crystal; space group; system; functional; remark; result
In6GeS; P-6m2, no. 187; -; GGA-PBEsol; -; DOS near EF (about ±0.2 eV) 0.403 states/eV per atom
W6Nb; Fmmm, no. 69; -3% uniaxial strain along [100]; GGA-PBEsol; doubtful: the k-mesh, or the interpolation on it, may be too coarse; DOS near EF (about ±0.2 eV) 0.419 states/eV per atom
WTiO5; Amm2, no. 38; -; r²SCAN; -; DOS near EF (about ±0.2 eV) 0.051 states/eV per atom
PbGeCSi; R3m; at 8 GPa; r²SCAN; -; "DOS near EF (about ±0.2 eV) 0.314 states/eV per atom; average Fermi velocity 10.52 10⁵ m/s"
MoNbCN; R3m, no. 160; -3% biaxial strain in the (0001) plane; r²SCAN; -; "DOS near EF (about ±0.2 eV) 0.337 states/eV per atom; average Fermi velocity 5.777 10⁵ m/s"
Sn4Cu3Pt; P2/m, no. 10; +2% biaxial strain in the (010) plane, other dimensions held; vdW-DF-cx; -; DOS near EF (about ±0.2 eV) 0.383 states/eV per atom
Ga4PbSi; R3m; -; vdW-DF-cx; -; DOS near EF (about ±0.2 eV) 0.441 states/eV per atom
Hg2SSe; R-3m, no. 166; -; GGA-PBEsol; -; "DOS near EF (about ±0.2 eV) 0.511 states/eV per atom; average Fermi velocity 5.136 10⁵ m/s"